[r²SCAN] CHfNTa(11-20) surface (P3m1), 6.2 Å slab: E_vac − EF = 3.90 eV
[PBEsol] Rb2PbO3 (Pnma): E_form = -1.25 eV per atom
[HISS] HfN4O6Ti5 (Cm), Si dopant on a N site (site 1 of 4), 1 out of 12: theoretical ε(lowest unoccupied) − ε(highest occupied) = 1.708 eV, net spin magnetization integrated over the cell = 1 μB, maximum local spin moment = 0.293 μB
[PBEsol] CuNiO2(100) surface (C2/m), 7.2 Å slab: theoretical VBM–CBM gap = 0.00 eV; vs expt.: CuNiO2 (phase not stated): band gap = 2.4 eV (sol-gel film, grain size 115 nm)
[r²SCAN] La5Se4S (I4/mmm), (110) surface, 6.0 Å film: ⟨dNN⟩ = 2.994 angstrom, distance between the top and bottom atomic planes of the slab = 3.505 angstrom, closest atom–atom distance = 2.887 angstrom
[r²SCAN] SeSiY2 (P4/mmm), neutral vacant Y site (next to 2 Se and 4 Si), 32-atom supercell, referenced to the pure elements: energy of formation = 5.29 eV
[HSE06] CdPb6Te7 (I4/mmm), neutral vacant Te site (site 2 of 4), supercell of 28 atoms: theoretical ε(lowest unoccupied) − ε(highest occupied) = 0.136 eV
[PET-OMat-S (machine-learned potential)] HfNb2CN2 (I4mm), (110) surface, 6.7 Å film: specific surface energy = 1.21 J m⁻²
[PET-MAD-S 1.6 (machine-learned potential)] Ba4Br2C2ClIN4 (P1): E_form = -1.73 eV per atom
[HSE06] Mo4Pd4Ti3V (I4mm): theoretical VBM–CBM gap = 0.00 eV
[PBEsol] HfO3Sr (Cmcm), In dopant on a Sr site (4-fold site), 1 out of 8: theoretical widest gap in the density of states around EF = 1.959 eV, theoretical ε(lowest unoccupied) − ε(highest occupied) = 0.205 eV; vs expt.: undoped HfO3Sr (cubic perovskite, Pm-3m): band gap = 6.1 eV
[HSE06] PdRh2Sc4Zn (R-3m): average DOS within approximately ±0.4 eV of the Fermi level = 0.448 states/eV per atom
[r2SCAN+rVV10] BrPZn2 (I-42d), neutral P on the Br site, 32-atom supercell, referenced to the pure elements: energy of formation = 3.17 eV
[optB88-vdW] GaPd2SrZn (I-4m2), neutral vacant Zn site, supercell of 25 atoms: average DOS within approximately ±0.4 eV of the Fermi level = 0.442 states/eV per atom
[PBEsol] Cu2S4SiSr(100) surface (I-42m), 12.3 Å slab: ionisation energy = 4.82 eV
[r2SCAN+D3(BJ)-ATM] RuSb2Sr(100) surface (P4/nmm), 8.7 Å slab: specific surface energy = 1.03 J m⁻²